Within rMS-RPBEl, Te substituting for Mg in geikielite (MgTiO3) in R-3 (1 in 8) (remark: doubtful: it includes the strain energy of another functional's geometry) is found to have a substitution energy of 8.18 eV. Within PBEsol+DMFT, As2 Cs1 Ru2(101) in I4/mmm, No. 139 (3.9 Å film) is found to have a largest lasting moment of a d shell in the paramagnet of 0.398 μB, a largest instantaneous moment of a d shell of 1.568 μB and a mass enhancement of the quasiparticles of 1.408. A neutral vacancy on the scandium sublattice (12-fold site) in Sc3 Si1 in Pnma, No. 62 (32-atom cell) was studied in HSEsol, where its density of states within about 0.4 eV of the Fermi level equals 0.815 states/eV per atom. Iodine at the selenium position in Mo3 S6 Se2 Ta1 in P6̄m2, No. 187 (1 in 8) was studied in optB88-vdW, where its density of states within about 0.4 eV of the Fermi level equals 0.181 states/eV per atom. Within BEEF-vdW, antimony at the arsenic position (site 2 of 3) in As4 Ca2 Ni3 Ti1 in C222, No. 21 (1 in 12) is found to have a density of states within about 0.4 eV of the Fermi level of 0.495 states/eV per atom. Within DFT (PBEsol), ZrTa2Al4 in I4/mmm is found to have a density of states within about 0.2 eV of the Fermi level of 0.321 states/eV per atom, a shear modulus (Hill average) of 95.93 GPa, a Young's modulus (Hill average) of 235.2 GPa, an elastic constant C11 of 244.1 GPa, an elastic constant C12 of 107.9 GPa and an elastic constant C13 of 76.95 GPa. O3 V1 Zn1 in Cmcm, No. 63 was studied in r2SCAN meta-GGA, where its volume equals 14.0 Å³ per atom. Silicon at the gallium position in Ga1 In1 S2 in I4/mcm, No. 140 (1 in 8) was studied in HSE06 hybrid DFT, where its density of states within about 0.4 eV of the Fermi level equals 0.044 states/eV per atom. Within BEEF-vdW, a neutral vacancy on the indium sublattice in In1 Ir2 Mg1 in Fm3̄m, No. 225 (32-atom cell) is found to have a density of states within about 0.4 eV of the Fermi level of 0.641 states/eV per atom. Ca5 Ga1 Ge2 in I4/mcm, No. 140 was studied in r2SCAN meta-GGA, where its lattice constant a equals 7.756 Å and its lattice constant c equals 14.95 Å. Within DFT (PBEsol), Mn2 Nb1 Ta3 in P4/mmm, No. 123 is found to have an elastic constant C33 of 325.4 GPa, an elastic constant C44 of 81.69 GPa, a Poisson's ratio (Hill average) of 0.339, a longitudinal speed of sound in a polycrystal of 5.009 km/s, a transverse speed of sound in a polycrystal of 2.471 km/s and an elastic Debye temperature of 333.9 K. N2 Zr3(100) in Immm, No. 71 (9.8 Å film) was studied in HISS, where its calculated band gap equals 0.00 eV. Within HSEsol, magnesium at the copper position in dicalcium cuprate (Ca₂CuO₃) in Immm, No. 71 (1 in 5) is found to have a density of states within about 0.4 eV of the Fermi level of 0.059 states/eV per atom. S substituting for Cl in K4MnCl6 in Im-3m (1 in 18) was studied in r2SCAN+rVV10, where its substitution energy equals 2.51 eV. Na2 P1 S4 Tl1(100) in I4̄2m, No. 121 (3.5 Å film) was studied in DFT-LDA (remark: doubtful: it includes the strain energy of another functional's geometry), where its surface energy equals 0.42 J/m². Within rVV10, CdI2-type silicon disulfide in P3̄m1, No. 164 is found to have a calculated widest gap near the Fermi level of 1.310 eV and a calculated gap between filled and empty levels of 1.310 eV.